Simulation summary

AlSi₃C₃N (space group P3m1), B substituting for C; r²SCAN, against HSE06's band edges; EA − EV of the dopant 0.84 eV; depth ΔE of the deepest defect level from the closer of Ec and Ev 0.84 eV
Mg₄Se₃Br₂ (space group Fdd2), Li substituting for Mg; r²SCAN+rVV10, against HSE06's band edges; EA − EV of the dopant 0.43 eV; depth ΔE of the deepest defect level from the closer of Ec and Ev 0.43 eV
Al₆BeAs₄Se₄ (space group F4̄3m), Mg substituting for Al; r²SCAN+rVV10, against HSE06's band edges; EA − EV of the dopant 0.51 eV; depth ΔE of the deepest defect level from the closer of Ec and Ev 0.51 eV
HgSrO₂ (space group R3̄m), Na substituting for Sr; r²SCAN, against HSE06's band edges; EA − EV of the dopant 0.92 eV; depth ΔE of the deepest defect level from the closer of Ec and Ev 0.92 eV